First-principles data

When CeSc2In3 [P4/mmm] is calculated with DFT (PBEsol), the lowest optical phonon frequency at Γ (imaginary shown as negative) is 66.23 1/cm.

When La₃Si₄Sn₂ [No. 12] is calculated with PET-OMat-S (machine-learned potential), the lowest optical phonon frequency at Γ (imaginary shown as negative) is 51.48 1/cm.

We ran r2SCAN meta-GGA on Fe2Co5Ni [I4/mmm] and found that its lowest optical phonon frequency at Γ (imaginary shown as negative) is 132.2 1/cm.

When C₈H₈OSe₂ [No. 2] is calculated with rVV10, the lowest optical phonon frequency at Γ (imaginary shown as negative) is 30.53 1/cm.

When Ag₂In₂S₃Te [No. 5] is calculated with DFT (PBEsol), the lowest optical phonon frequency at Γ (imaginary shown as negative) is 27.85 1/cm.

We ran PET-OMat-S (machine-learned potential) on In3GaBSb5 [R3m] and found that its lowest optical phonon frequency at Γ (imaginary shown as negative) is 25.36 1/cm.

We ran DFT (PBEsol) on Gd3Cd7 [Cmmm] and found that its lowest optical phonon frequency at Γ (imaginary shown as negative) is 44.90 1/cm.

When CaPbGe₂O₆ [No. 225] is calculated with DFT (PBEsol), the lowest optical phonon frequency at Γ (imaginary shown as negative) is -177.8 1/cm.

We ran rVV10 on C₂H₄Bi₄ [No. 9] and found that its lowest optical phonon frequency at Γ (imaginary shown as negative) is 16.43 1/cm.

We ran PET-OMat-S (machine-learned potential) on Hf₅Mo₄ [No. 164] and found that its lowest optical phonon frequency at Γ (imaginary shown as negative) is 68.57 1/cm.

We ran HSE06 hybrid DFT on LaMnAl₆ [No. 123] (remark: doubtful) and found that its lowest optical phonon frequency at Γ (imaginary shown as negative) is 76.34 1/cm.

We ran SevenNet-0 (machine-learned potential) on V₅Cr₄ [No. 139] and found that its lowest optical phonon frequency at Γ (imaginary shown as negative) is 91.05 1/cm.

When Ga7AlSe8 [P3m1] is calculated with rVV10, the lowest optical phonon frequency at Γ (imaginary shown as negative) is 12.38 1/cm.

We ran MACE-MPA-0 (machine-learned potential) on SrMgO₂ [No. 63] and found that its lowest optical phonon frequency at Γ (imaginary shown as negative) is 24.98 1/cm.

We ran MACE-MPA-0 (machine-learned potential) on AlGaV2O8 [Cm] and found that its lowest optical phonon frequency at Γ (imaginary shown as negative) is 80.28 1/cm.

When Na2SrSe2 [P-3m1] is calculated with r2SCAN meta-GGA, the lowest optical phonon frequency at Γ (imaginary shown as negative) is 91.67 1/cm.

When Hf₈Ni [No. 139] is calculated with MACE-MPA-0 (machine-learned potential), the lowest optical phonon frequency at Γ (imaginary shown as negative) is -47.68 1/cm.

We ran SevenNet-0 (machine-learned potential) on TaRhCoCd [No. 119] (remark: doubtful: it relaxed to a cell whose proportions differ from the given one's by over 8%) and found that its lowest optical phonon frequency at Γ (imaginary shown as negative) is 78.83 1/cm.

We ran MACE-MPA-0 (machine-learned potential) on Nb₃Co₃Pt₂ [No. 25] and found that its lowest optical phonon frequency at Γ (imaginary shown as negative) is 54.93 1/cm.

When Ca₂RhO₄ [No. 139] is calculated with MACE-MPA-0 (machine-learned potential), the lowest optical phonon frequency at Γ (imaginary shown as negative) is -85.70 1/cm.

When Cd₄Te₃S [No. 221] is calculated with DFT (PBEsol), the lowest optical phonon frequency at Γ (imaginary shown as negative) is -69.00 1/cm.

When UNi₂Al₃ [No. 191] is calculated with DFT-LDA (remark: not the ground state), the lowest optical phonon frequency at Γ (imaginary shown as negative) is 117.4 1/cm.

We ran r2SCAN meta-GGA on Cd₃Zn₃S₂Se₄ [No. 156] and found that its lowest optical phonon frequency at Γ (imaginary shown as negative) is 23.81 1/cm.

We ran DFT (PBEsol) on Na2WBr6 [Fm-3m] and found that its lowest optical phonon frequency at Γ (imaginary shown as negative) is -60.79 1/cm.